## monoclinic CuBi₃O₆ (No. 10)
DFT-PBEsol results
remark: doubtful
static dielectric constant: 44.1

## kingstonite (Rh3S4) (C2/m), neutral Rh-on-S antisite (site 2 of 4), 42-atom cell, S-rich
MACE-MPA-0 (machine-learned potential) results
formation energy E_f: 3.55 eV

## tetragonal La₂Sc₂Bi₂P (No. 139)
DFT-PBEsol results
stiffness matrix element C33: 147.2 GPa
stiffness matrix element C44: 16.24 GPa
Poisson's ratio from the Hill-averaged bulk and shear moduli: 0.276
polycrystalline longitudinal elastic wave velocity v_l: 3.941 km/s
aggregate shear-wave velocity V_S: 2.194 km/s
Debye temperature from elastic wave velocities: 240.1 K

## tetragonal Si₄CGe₃ (No. 115)
DFT-r2SCAN results
average DOS within approximately ±0.4 eV of the Fermi level: 0.063 states/eV per atom